{"formula": "CHF3 adsorbed on α-cristobalite SiO2(101) with 2.4 OSiMe3 and 2.4 OH per nm²", "case": "coverage 0.61 per nm², intact", "xc": "r2SCAN+rVV10", "remark": "not checked against measurements; one of several forms of this termination", "binding energy to the surface (negative if bound) [eV]": -0.41}
{"formula": "SF6 adsorbate on non-crystalline HfO2 with an areal density of 6.7 OH groups per nm²", "case": "coverage 0.84 per nm², intact", "xc": "HSE06-D3//r2SCAN+rVV10", "remark": "not checked against measurements; one small patch, and a learned potential made the glass", "binding energy to the surface (negative if bound) [eV]": -0.46}
{"formula": "SiBr2I2 adspecies on the Si termination of NbSi2(10-12)", "xc": "optB88-vdW//rev-vdW-DF2", "remark": "the same calculation in rev-vdW-DF2 missed its lab check", "ΔE_ads (negative for stable adsorption) [eV]": -0.84, "formation energy w.r.t. HBr(g) + SiH4(g) + HI(g) + H2(g) [eV]": -3.74}
{"formula": "atomic Cl adsorbed on Mo/Si-terminated tetragonal MoSi2(110)", "xc": "rev-vdW-DF2", "remark": "this method missed its lab check", "ΔE_ads (negative for stable adsorption) [eV]": -3.73, "E_form using HCl gas and H2 gas as references [eV]": -1.45}
{"formula": "AlCl3 adsorbate on β-phase Si3N4(0001) with 6.0 Si-H and 6.0 NH nm⁻²", "case": "coverage 0.67 per nm², intact", "xc": "ωB97M-V//r2SCAN+rVV10", "remark": "not checked against measurements; counts from the monomer, though the vapour can be largely dimers", "binding energy to the surface (negative if bound) [eV]": -1.66}
{"formula": "acetylacetone (enol) adsorbed on Si(100)-(2×1), with one Cl on each dimer atom", "case": "coverage 0.85 per nm², intact", "xc": "RPA@PBEsol//r2SCAN+rVV10", "remark": "not checked against measurements", "binding energy to the surface (negative if bound) [eV]": -0.32}
{"formula": "SiF3I/PtSi(011), Si-terminated, axes b < a < c", "xc": "optB88-vdW//rev-vdW-DF2", "remark": "the same calculation in rev-vdW-DF2 missed its lab check", "ΔE_ads (negative for stable adsorption) [eV]": -0.45, "formation energy w.r.t. HF(g) + SiH4(g) + HI(g) + H2(g) [eV]": -5.04}
{"formula": "AlMe3 adsorbed on bare GaAs(110)", "case": "coverage 0.74 per nm², intact", "xc": "HSE06-D3//r2SCAN+rVV10", "remark": "the same calculation in r2SCAN+rVV10 missed its lab check; counts from the monomer, though the vapour can be largely dimers", "binding energy to the surface (negative if bound) [eV]": -1.42}